DFT results

[harmonic transition-state theory on r²SCAN+rVV10//rev-vdW-DF2] C2* decomposition to 2 C* over Mo₃Si(110) with Si termination (remark: the same calculation in rev-vdW-DF2 missed its lab check on barriers): log10 of the forward rate constant in s⁻¹ (200 °C) = -6.5, log10 of the forward rate constant in s⁻¹ (300 °C) = -3.1, log10 of the forward rate constant in s⁻¹ (400 °C) = -0.7, log10 of the backward rate constant in s⁻¹ (300 °C, per site at unit coverages) = 10.2
[rev-vdW-DF2] W((CH3)3CN)2(N(CH3)2)2 adsorbed on W(110) (remark: this method missed its lab check on binding energies): harmonic free energy of adsorption at 10 Pa (200 °C) = -2.72 eV, harmonic free energy of adsorption at 10 Pa (300 °C) = -2.32 eV, harmonic free energy of adsorption at 10 Pa (400 °C) = -1.92 eV
[HSE06 ΔSCF on r²SCAN+rVV10 geometries] (101) surface of α-cristobalite SiO₂ with a single-silanol density of 4.9 nm⁻², O atom (in C6H20HfN3O3Sn; bonded to Sn and Hf; accepting an H bond from O) of the adsorbed product of the step Hf-O-H* + Sn(NMe2)4 → Hf-O-Sn(NMe2)3* + HNMe2 (earlier: HfCl4 binds at O-H and loses Cl as HCl, then H2O replaces the grafted group's Cl with OH, releasing HCl (three times)), adsorption density 0.61 nm⁻² (remark: its lab check passed, but had no case like this; the product may have lower forms): core-level O 1s binding energy (from the vacuum level of the adsorbate-free surface, calibrated to one measured line) = 535.81 eV, core-level O 1s binding-energy shift (relative to the substrate's own line) = -2.14 eV
[r²SCAN] wurtzite aluminum nitride, Si dopant on a N site, defect charge of -1: on-site force constant of Si (softest direction) = 22.9 eV/Å², on-site force constant of Si (intermediate direction) = 24.6 eV/Å², on-site force constant of Si (stiffest direction) = 24.6 eV/Å²